Calculated properties

Calculations on Ni8GeSi7 in Pm with PET-OMat-S (machine-learned potential) yield a volume of 12.3 Å³/atom.

Calculations on orthorhombic ordered Sn₀.₂₅Si₀.₇₅C in Amm2, no. 38 (-1.6% uniaxial strain along [100]) with GFN1-xTB (tight binding) yield a volume of 11.6 Å³/atom.